Computed values

C1 N1 Ru1 Ta1 [Amm2, #38]
functional: BEEF-vdW
E_form: -0.10 eV/atom

Mg-Nb compound Mg₃Nb₂ [R3̄m, #166]
functional: SevenNet-l3i5 (machine-learned potential)
E_form: 0.18 eV/atom

Sr-Ir-Ga-Sn compound Sr₂Ir₂GaSn [P4mm, #99]
functional: DFT-LDA
remark: doubtful: it includes the strain energy of another functional's geometry
E_form: -0.48 eV/atom

Ba-Cu compound Ba₂Cu₃ [R3̄m, #166]
functional: HSE06 hybrid DFT
E_form: 0.02 eV/atom

Ta-Mo-Rh compound TaMoRh₆ [P6̄m2, #187]
functional: AM05
remark: doubtful: it includes the strain energy of another functional's geometry
E_form: -0.44 eV/atom

Ni₄AgSb (nickel silver antimonide) [C2/m, #12]
functional: r2SCAN+rVV10
E_form: 0.10 eV/atom

Ti-In compound Ti₂In [Cmcm, #63]
functional: r2SCAN+SOC
E_form: -0.21 eV/atom

B2 Cl3 I3 [P6̄, #174]
functional: r2SCAN+D3(BJ)
E_form: -0.74 eV/atom